{"compound": "PdCo₂RhO₆", "space_group": "R3", "system": "R3 order with 50% unlike pairs", "method": "CHGNet 0.3.0 (machine-learned potential)", "C44 [GPa]": 45.94, "highest Gamma-point phonon wavenumber of the calculated cell [cm⁻¹]": 485.5, "total energy with respect to the R3 configuration with 100% unlike-atom pairs [meV/atom]": 1.021, "Poisson's ratio from the Hill-averaged bulk and shear moduli": 0.366, "longitudinal sound velocity vl (polycrystalline) [km s⁻¹]": 5.419, "shear sound speed (polycrystalline) [km s⁻¹]": 2.488}
{"compound": "Au₄TeSe₅", "space_group": "I4/m", "method": "MACE-MPA-0 (machine-learned potential)", "C44 [GPa]": 16.12, "Poisson's ratio from the Hill-averaged bulk and shear moduli": 0.367, "longitudinal sound velocity vl (polycrystalline) [km s⁻¹]": 3.415, "shear sound speed (polycrystalline) [km s⁻¹]": 1.566, "Debye temperature from elastic constants [K]": 187.3}
{"compound": "K₅CuO₂Te", "space_group": "P4/mmm", "method": "SevenNet-0 (machine-learned potential)", "C44 [GPa]": 4.95, "Poisson's ratio from the Hill-averaged bulk and shear moduli": 0.313, "longitudinal sound velocity vl (polycrystalline) [km s⁻¹]": 3.474, "shear sound speed (polycrystalline) [km s⁻¹]": 1.812, "Debye temperature from elastic constants [K]": 194.8}
{"compound": "Hf₂Rh₂Zn", "space_group": "P4/mbm", "method": "PET-OMat-S (machine-learned potential)", "C44 [GPa]": 46.48, "Poisson's ratio from the Hill-averaged bulk and shear moduli": 0.418}
{"compound": "In2GaAl2N5", "space_group": "I-4m2", "method": "PET-OMAD-S (machine-learned potential)", "C44 [GPa]": 100.0, "Poisson's ratio from the Hill-averaged bulk and shear moduli": 0.299, "theoretical Vickers hardness (Hv, empirical model) [GPa]": 11.52, "longitudinal sound velocity vl (polycrystalline) [km s⁻¹]": 6.884, "shear sound speed (polycrystalline) [km s⁻¹]": 3.686, "Debye temperature from elastic constants [K]": 527.9}
{"compound": "Ag₂Pb₃", "space_group": "P6₃/mmc", "method": "PET-OMAD-S (machine-learned potential)", "C44 [GPa]": 14.36, "Poisson's ratio from the Hill-averaged bulk and shear moduli": 0.411, "longitudinal sound velocity vl (polycrystalline) [km s⁻¹]": 2.459, "shear sound speed (polycrystalline) [km s⁻¹]": 0.957, "Debye temperature from elastic constants [K]": 108.7}
{"compound": "BaMgZn₂", "space_group": "R3m", "method": "PET-OMat-S (machine-learned potential)", "C44 [GPa]": 6.67, "Poisson's ratio from the Hill-averaged bulk and shear moduli": 0.290, "longitudinal sound velocity vl (polycrystalline) [km s⁻¹]": 3.111, "shear sound speed (polycrystalline) [km s⁻¹]": 1.692, "Debye temperature from elastic constants [K]": 184.7}
{"compound": "CdLa₂MnO₆", "space_group": "R-3", "method": "MACE-MPA-0+D3(BJ) (machine-learned potential)", "C44 [GPa]": 16.90, "Poisson's ratio from the Hill-averaged bulk and shear moduli": 0.423, "longitudinal sound velocity vl (polycrystalline) [km s⁻¹]": 4.993, "shear sound speed (polycrystalline) [km s⁻¹]": 1.824, "Debye temperature from elastic constants [K]": 261.8}